First-principles data

a free-standing (100) film of 6 cation layers cut from polar orthorhombic (Pca21) Hf0.5Zr0.5O2 (polar axis c, Hf and Zr in alternate planes, with 1 H2O taken up on each face per 26 Å² cell) was studied in PBEsol on r2SCAN+rVV10 geometries (remark: the same calculation in r2SCAN+rVV10 missed its lab check; the bare film is only metastable), where its ΔE_ads per H2O vs. the bare slab (exothermic if negative) equals -1.901 eV.
Within ωB97M(2) with measured sublimation enthalpies, the reaction Ni(acac)2(g) + 16 O3(g) → Ni(s) + 10 CO2(g) + 7 H2(g) + 16 O2(g) (acac: acetylacetonate) (remark: the same calculation in ωB97M-V missed its lab check) is found to have a ΔH_298K for the reaction of -61.70 eV.